Calculated properties

optB88-vdW gives Cl3 Cs1 In1 (I4/m, #87) an a-axis lattice constant of 16.971 angstrom and a lattice parameter c of 11.058 angstrom.